BiSbSe3, sheet; MACE-MPA-0+D3(BJ) (machine-learned potential); frequency of the lowest Γ-point optical mode (negative values denote imaginary frequencies): 47.76 cm^-1
Ag5CuSn2 in Pm; GGA-PBE; shortest Ag–neighbor distance in the first coordination shell: 2.870 Å; first-shell Ag bond distance (max.): 3.091 Å
Fe-Pt-Ni-Ga compound FePtNiGa in F-43m; GGA-PBE; V/N: 13.5 Å^3/atom
BaSrTi2O6 in P4/mmm; r²SCAN; V/N: 12.4 Å^3/atom